Calculated properties

With PBEsol, we obtain for Ag2Zn2AlGaTe6 (P1) (remark: doubtful: the gap is so narrow that the bands may be inverted) a hole mass (harmonic mean over directions) of 0.589 m_e. With PBEsol+D3(BJ), we obtain for Cs₅HF₄ (I4/m) (remark: doubtful) a hole mass (harmonic mean over directions) of 1.681 m_e. With PBEsol, we obtain for CaPbBi₂As₂O₁₂ (C2) a hole mass (harmonic mean over directions) of 0.865 m_e and an energy of mixing from CaBiAsO6 and PbBiAsO6 in the P312 structure of 5.119 meV/atom. With r2SCAN, we obtain for double perovskite CaHe₂ZrF₆ (remark: doubtful) a hole mass (harmonic mean over directions) of 4.638 m_e.